compound; theory; energy change on moving from the terrace to the foot of the step [eV]
a single Ag adatom at a close-packed step of Cu(100); DFT (PBEsol); -0.391